DFT results

GeSi7 (space group Amm2), neutral Si vacancy (site 1 of 5), 32-atom cell, Si-rich
functional: GGA-PBE
remark: doubtful
formation energy: 3.18 eV

half-Heusler TaFeSb (space group No. 216)
functional: r²SCAN
volume: 17.3 Å³/atom

(11-20) ScP surface (space group No. 194), d_slab = 5.5 Å
functional: GGA-PBE
remark: doubtful
work function: 3.83 eV

ordered BeZn0.5Cd0.5O2 (space group No. 6)
functional: HSE06@PBE
calculated band gap: 3.05 eV

TiNbSi4 (space group Amm2), (010) surface, 5.3 Å film
functional: GGA-PBEsol
work function: 4.60 eV

(100) NaBiS2 surface (space group No. 43), d_slab = 10.2 Å
functional: r²SCAN
remark: doubtful: it includes the strain energy of another functional's geometry
surface energy: 0.57 J/m2

Mg2ZnO3 (space group No. 156), point defect In_Zn (site 1 of 2), sublattice concentration 1/6
functional: DFT-LDA
substitution energy: 1.15 eV

Al4P3Sb (space group P1), Pb substituting for Al (site 1 of 4), 1 in 16
functional: r²SCAN
lattice constant a: 4.039 Å
lattice constant b: 6.968 Å
lattice constant c: 6.932 Å
mean distance from the doped site to its 4 nearest neighbours: 2.737 Å
change in volume per atom: 2.412 %